DFT results

Calculations on thermal ALD of Ru on Ru(0001) using Ru(dmbd)(CO)3 and (CH3)3CNH2 (doses: 10 Pa for 2 s then 100 Pa for 10 s, with 5 s purges, dmbd: 2,3-dimethylbutadiene) with a mean-field microkinetic model on RPBE//rev-vdW-DF2 (worse than guessing on published processes) (remark: this model missed its lab check; the model has no sink for the precursor's carbon, so any that stays limits growth; no growth of Ru, with solid C favoured; that may be false, as this functional puts deposition too far uphill; not yet steady) yield a net Ru growth per cycle (400 °C) of 0.00 atoms/nm². Calculations on thermal ALD of RuSi on Ru/Si-terminated CsCl-type RuSi(110) from Ru(dmbd)(CO)3, then SiHCl3, then H2 (doses: 10 Pa for 2 s then 100 Pa for 10 s then 100 Pa for 10 s, with 5 s purges, dmbd: 2,3-dimethylbutadiene) with a mean-field microkinetic model on optB88-vdW//rev-vdW-DF2 (worse than guessing on published processes) (remark: this model missed its lab check; growth from the precursor alone may be false; the model has no sink for the precursor's carbon, so any that stays limits growth; some by-products' volatility is assumed; self-limited growth, with solid C favoured; the amount may depend on the film's assumed reach) yield a net Ru growth per cycle (300 °C) of 0.92 atoms/nm² and a net Si growth per cycle (300 °C) of 1.0 atoms/nm².